DFT results

According to GGA-PBEsol, a Pt dopant on an Ir site (PtIr) in CuIrS2 (P2_1/m, #11) (substituted fraction x = 1/8) has a substitution energy E_sub of 0.54 eV.
According to N12, a Cd dopant on a Ca site (CdCa) in Sr2CaCu2 (P4/mbm, #127) (substituted fraction x = 1/6) has a substitution energy E_sub of -0.27 eV.
According to LDA, a Cu dopant on a Zn site (CuZn) (6-fold site) in NiZn2O4 (Imma, #74) (substituted fraction x = 1/8) (remark: doubtful: it includes the strain energy of another functional's geometry) has a substitution energy E_sub of 1.76 eV.
According to HSE, Mg substituting for Zn (next to 1 Pd and 2 Zn) in Ba3Pd2Zn4 (C2/m) (1 in 12) has a substitution energy E_sub of 0.34 eV.
At the PET-OMat-S (machine-learned potential) level, a Ca dopant on a Mg site (CaMg) in chalcopyrite MgSiAs2 (substituted fraction x = 1/16) shows a substitution energy E_sub of -0.39 eV.
According to LDA, a B dopant on a C site (BC) in Sc2C (P-3m1, #164) (substituted fraction x = 1/9) (remark: doubtful: it includes the strain energy of another functional's geometry) has a substitution energy E_sub of 1.46 eV.
According to r²SCAN+rVV10, a Bi dopant on a Sb site (BiSb) in Sr3BSbO3 (P6_3/mmc, #194) (substituted fraction x = 1/6) has a substitution energy E_sub of 0.39 eV.
At the HSE level, Pb substituting for Sn in Pt9ZnSn2 (P4/mmm) (1 in 8) (remark: doubtful: it includes the strain energy of another functional's geometry) shows a substitution energy E_sub of 1.18 eV.
According to PBEsol+D3(BJ), Te substituting for P (site 2 of 6) in Ga2B2P3Sb (P1) (1 in 12) (remark: doubtful: it includes the strain energy of another functional's geometry) has a substitution energy E_sub of 1.76 eV.
At the PET-MAD-S 1.6 (machine-learned potential) level, a Si dopant on a Sb site (SiSb) (site 3 of 3) in Ga6PAs2Sb3 (P1, #1) (substituted fraction x = 1/6) shows a substitution energy E_sub of 0.50 eV.
At the r²SCAN level, Ga substituting for Sn in chalcopyrite CdSnAs2 (I-42d) (1 in 8) shows a substitution energy E_sub of 0.08 eV.
At the r²SCAN+SOC level, Al substituting for Pt (next to 3 Pt and 3 Te) in mitrofanovite Pt3Te4 (R-3m) (1 in 12) (remark: doubtful: it includes the strain energy of another functional's geometry) shows a substitution energy E_sub of 0.39 eV.
At the HSE level, a Ta dopant on an Y site (TaY) (site 1 of 2) in cubic Y2O3 (Ia-3, #206) (substituted fraction x = 1/16) (remark: doubtful: it includes the strain energy of another functional's geometry) shows a substitution energy E_sub of 5.45 eV.
According to GAM, a Cr dopant on a Sn site (CrSn) in A15 Ta3Sn (substituted fraction x = 1/8) (remark: doubtful: it includes the strain energy of another functional's geometry) has a substitution energy E_sub of 1.10 eV.
At the r²SCAN level, a Pb dopant on a Sn site (PbSn) in a sheet of Hf2SnSe6 (substituted fraction x = 1/4) shows a substitution energy E_sub of 0.97 eV.
According to TPSS, an In dopant on a W site (InW) in TaWS2Se2 (P3m1, #156) (substituted fraction x = 1/4) (remark: doubtful: it includes the strain energy of another functional's geometry) has a substitution energy E_sub of 3.90 eV.